When an In atom (neighbours O at 2.05, 2.11, 2.15, 2.18 and 2.40 Å; nearest metal In at 2.99 Å; 2.79 Å from the defect) at an O vacancy holding two H (charge +1; as two H on metals; the missing O was bonded to 2 In and 1 Ga; nearest metals Ga at 1.7 Å, In at 2.1 Å, Zn at 3.1 Å, In at 3.3 Å and Zn at 3.3 Å) in amorphous In-Ga-Zn-O (In:Ga:Zn = 5:1:6) is calculated with DFT-r2SCAN (remark: a learned potential made the glass; the structure isn't a minimum in HSE06; this form is never the stable one in HSE06), the atomic s spin population ρ<sub>s</sub> in the PAW sphere is -0.002 electrons, the l = 1 projected spin population in the atom's PAW augmentation sphere is -0.003 electrons and the local d spin magnetization in the PAW sphere is 0.000 electrons.

We ran PBEsol on HSE06 geometries on Cr on the Ga site in monoclinic ZnGaInO<sub>4</sub> (P2/m) (Ga and Zn ordered in rows, charge +1, spin 1, about Cs symmetry, nucleus: In with 6 O at 2.14 to 2.23 Å, 3.61 Å from the atom with the most spin, mean of 2 alike) (remark: the sign means little, as η is near 1) and found that its quadrupolar coupling constant C<sub>Q</sub> of ¹¹⁵In is 145 MHz.

We ran TASK on O-vacancy defect near the interface of an amorphous Al<sub>2</sub>O<sub>3</sub> film on amorphous InGaZnO<sub>4</sub> (1.6 Å into the amorphous InGaZnO4 from interface 2, at a site bonded to 2 In + 2 Zn) (remark: one site in one model; a metastable level in HSE06; the glass itself may hold the carrier; includes a wider rearrangement of the stack; the same calculation in HSE06 missed its lab check) and found that its (+1/0) charge transition level above the VBM of amorphous InGaZnO<sub>4</sub> is 1.66 eV.

When O<sub>2</sub> precursor or reactant on an unpassivated α-Al<sub>2</sub>O<sub>3</sub>(0001) surface (coverage 0.73 per nm², intact) is calculated with HSE06-D3//r²SCAN+rVV10 (remark: not checked against measurements), the E<sub>ads</sub> (negative for stable adsorption) is -0.23 eV.